Calculated properties

At the LAK + Landauer transport level, Cl substituting for Si at the Σ11 (113)[1-10] symmetric tilt grain boundary in fluorite CoSi2 (solute coverage of 1.07 nm⁻²) (remark: the same calculation in r2SCAN missed its lab check on pure metals' clean boundaries; may not be converged) shows a specific resistance added to the clean boundary's of 0.16 fΩ m², a specific resistance of 2.22 fΩ m², a mean electron reflection probability of 63.8 % and a Landauer conductance per area of 0.2871 ×10¹⁵ S/m².

According to LAK + Landauer transport, interstitial C solute at the Σ33 (-2 -13 5)/(-3 -3 2) asymmetric grain boundary of bcc Mo, θ = 33.6° (ML-potential energy ranking 2 of 76 (1 = lowest energy), solute loading 0.72 atoms per nm²) (remark: the same calculation in r2SCAN missed its lab check on pure metals' clean boundaries) has a specific resistance added to the clean boundary's of 0.028 fΩ m², a specific resistance of 0.914 fΩ m², a mean electron reflection probability (incident from the (-2 -13 5) grain) of 52.0 %, a mean electron reflection probability (incident from the (-3 -3 2) grain) of 51.5 % and a Landauer conductance per area of 0.5660 ×10¹⁵ S/m².

At the r²SCAN + Landauer transport level, Ti substituting for Cu at the (211) twin boundary in θ-CuAl2 (solute coverage of 1.36 nm⁻²) (remark: this method missed its lab check on pure metals' clean boundaries; may include another fault beside the boundary; a lower, rearranged form isn't counted; may not be converged) shows a specific resistance added to the clean boundary's of 0.14 fΩ m², a specific resistance of 1.05 fΩ m², a mean electron reflection probability of 50.1 % and a Landauer conductance per area of 0.4750 ×10¹⁵ S/m².

According to PBEsol + Landauer transport, interstitial O at the (131) twin boundary in C54 TiSi2 (2.74 solute atoms per nm², with a the shortest axis and c the longest) (remark: the same calculation in r2SCAN missed its lab check on pure metals' clean boundaries; may not be converged) has a specific resistance added to the clean boundary's of -0.13 fΩ m², a specific resistance of 1.79 fΩ m², a mean electron reflection probability of 52.7 % and a Landauer conductance per area of 0.2945 ×10¹⁵ S/m².

At the r²SCAN + Landauer transport level, Mo at the Σ7 (21-30)[0001] symmetric tilt grain boundary in hcp Ru (substituting for Ru, 1.64 solute atoms per nm²) (remark: this method missed its lab check on pure metals' clean boundaries; may not be converged) shows a specific resistance added to the clean boundary's of 0.034 fΩ m², a specific resistance of 0.610 fΩ m², a mean electron reflection probability of 47.2 % and a Landauer conductance per area of 0.7743 ×10¹⁵ S/m².

According to PBEsol + Landauer transport, Ru at the Σ11 (113)[1-10] symmetric tilt grain boundary in fcc Ir (solute in place of Ir, solute density per area 1.17 nm⁻²) (remark: the same calculation in r2SCAN missed its lab check on pure metals' clean boundaries; the solute hardly binds there; the solute's site lies off the boundary plane; may not be converged) has a specific resistance added to the clean boundary's of 0.007 fΩ m², a specific resistance of 0.286 fΩ m², a mean electron reflection probability of 37.0 % and a Landauer conductance per area of 1.293 ×10¹⁵ S/m².

According to r²SCAN + Landauer transport, the CsCl-type NiAl Σ75 (3 -4 0)/(2 -11 10) asymmetric grain boundary (52.2°) decorated with C interstitials (ML-potential energy ranking 98 of 108 (1 = lowest energy), solute loading 0.81 atoms per nm²) (remark: this method missed its lab check on pure metals' clean boundaries; may depend on the cell's size; may not be converged) has a specific resistance added to the clean boundary's of 0.127 fΩ m², a specific resistance of 0.849 fΩ m², a mean electron reflection probability (incident from the (3 -4 0) grain) of 46.4 %, a mean electron reflection probability (incident from the (2 -11 10) grain) of 46.9 % and a Landauer conductance per area of 0.5496 ×10¹⁵ S/m².

At the PBEsol + Landauer transport level, Al at the interface of a Σ13 (320)[001] symmetric tilt bicrystal of fcc Cu (solute in place of Cu, solute density per area 4.34 nm⁻²) (remark: the same calculation in r2SCAN missed its lab check on pure metals' clean boundaries; may not be converged) shows a specific resistance added to the clean boundary's of 0.048 fΩ m², a specific resistance of 0.163 fΩ m², a mean electron reflection probability of 16.0 % and a Landauer conductance per area of 0.9798 ×10¹⁵ S/m².

According to LAK + Landauer transport, O at the asymmetric Σ75 52.2° GB with planes (3 -4 0)/(2 -11 10) in face-centred cubic Rh (most stable arrangement found, 1.85 solute atoms per nm²) (remark: the same calculation in r2SCAN missed its lab check on pure metals' clean boundaries; the solute changed the boundary's structure) has a specific resistance added to the clean boundary's of 0.059 fΩ m², a specific resistance of 0.462 fΩ m², a mean electron reflection probability (incident from the (3 -4 0) grain) of 52.2 %, a mean electron reflection probability (incident from the (2 -11 10) grain) of 51.8 % and a Landauer conductance per area of 1.125 ×10¹⁵ S/m².

At the PBEsol + Landauer transport level, S substituting for Ru at the Σ7 (321)[-111] symmetric tilt grain boundary in CsCl-type RuAl (1.0 solute atoms per nm²) (remark: the same calculation in r2SCAN missed its lab check on pure metals' clean boundaries; may not be converged) shows a specific resistance added to the clean boundary's of 0.080 fΩ m², a specific resistance of 1.15 fΩ m², a mean electron reflection probability of 61.2 % and a Landauer conductance per area of 0.5305 ×10¹⁵ S/m².